Computed values

Task: estimate the r2SCAN+U+rVV10 result for VCl2F2 [P2/c].
Answer: mean Bader charge (V) 2.15 e, mean Bader charge (Cl) -0.40 e and mean Bader charge (F) -0.67 e

Task: estimate the r2SCAN+rVV10 result for rhombohedral yttrium scandium telluride Y₃ScTe₆ [R3̄].
Answer: field gradient Vzz (Y) -4.26 ×10²¹ V/m² and field gradient's asymmetry (Y) 0.47

Q: What does r2SCAN+U shifted to the HSE06 gap give for Mn2As2O7 [C2/m]?
A: The refractive index at long wavelengths is 1.81, the electronic permittivity is 3.26, the refractive index at 589 nm is 1.84, the birefringence at long wavelengths is 0.020, the birefringence at 589 nm is 0.021 and the Abbe number is 37.

Q: What does r2SCAN+rVV10 give for C16H14O5 [P-1]?
A: The volume is 9.0 Å³ per atom.